DFT results

Q: What does MACE-MPA-0 (machine-learned potential) give for orthorhombic ZnSiN2 (Pna21) (+1% biaxial strain in the (001) plane)?
A: The strain energy is 2.825 meV/atom and the ⟨σ∥⟩ (tension positive) is 4.180 GPa.

Q: What does PET-OMAD-S (machine-learned potential) give for double perovskite La2MgGeO6 (+2% [11-20] uniaxial strain)?
A: The strain energy is 1.731 meV/atom and the uniaxial stress (tension positive) is 2.743 GPa.